Simulation summary

rev-vdW-DF2 gives N2 on Ru(0001) with 0.6 p-cymene nm⁻² preadsorbed (1.59 nm² cell, cymene: p-cymene) (remark: this method missed its lab check on clean surfaces; the clean surface's cell may differ in width) a change in adsorption energy from the clean surface (positive if weaker) of -0.01 eV.